Within r²SCAN+U, NaGeWO5 [C2/c] is found to have a sizes of spin moments (with spin-orbit coupling, W) of 0.44 μB. TlGaBr3 [P21/c] was studied in r²SCAN+rVV10, where its mean Bader charge (Tl) equals 0.72 e, its mean Bader charge (Ga) equals 0.97 e and its mean Bader charge (Br) equals -0.56 e.